First-principles data

Compound; Space group; Theory; Heat of formation [eV per atom]
Ta3HfV2C6; P4mm; optB88-vdW; -0.7